Calculated properties

## H-covered 4H-SiC(0001) surface with steps one bilayer high, reaction SiH4(g) + H* → SiH3* + H2(g) (exchange with a surface group; the molecule's Si atom gives one of its own H atoms to the leaving group, and takes the surface's) at a surface C atom at a step's edge, 2.62 nm² supercell
rev-vdW-DF2//r²SCAN+rVV10 results
remark: not checked against measurements; a higher saddle may lie on the way; the saddle covers only a later part of the step; the saddle covers only part of the step
reverse activation energy from the adsorbed products: 2.53 eV

## (2×1) reconstruction of clean Si(001), band of the rock of NH2 bonded to Ge (one mode per cell) at the reacting site after the step NH3(g) → NH2* + H* (at neighbouring atoms of two dimers in one row (bare Ge and bare Ge)), 2.4 nm² surface cell
DFT-PBEsol results
remark: not checked against measurements; the product may have lower forms
IR band intensity per simulation cell (electric field along the surface normal): 0.8 km/mol

## IrCl(CO)3 adsorbed on Ir(111) with a precoverage of 3.9 C2H5 nm⁻², supercell area of 1.03 nm²
rev-vdW-DF2 results
remark: this method missed its lab check on clean surfaces; the layer rearranges into a higher form than its reference, and a lower one may exist; an adsorbed state may be short-lived; it may split as it lands
energy of adsorption (negative = exothermic): -2.62 eV
ΔΔE_ads vs. clean surface (positive = weaker binding): 0.71 eV

## F⁻-mediated splitting of InF2(H2O)-NHIn(OH)2(H2O) (InN model cluster) at its In–N bond under aqueous conditions, plus 3 explicit H2O, etchant conc. 1 M, route beginning with attachment of the incoming group to the metal
r²SCAN-D4/SMD//B3LYP-D4 results
remark: this method missed its lab check; the metal has fewer neighbors than in many solids, so may react far more easily than its film; the metal may hold too few waters; ωB97M-V's barriers on metals are below measured ones; forms with a further bridge, which can be much lower, were left out
overall free-energy barrier ΔG‡ (25 °C, largest climb from the reactants or any earlier minimum): 74.3 kJ mol⁻¹
log10 of the Eyring rate constant per bond (s⁻¹) at 25 °C and 1 M etchant: -0.2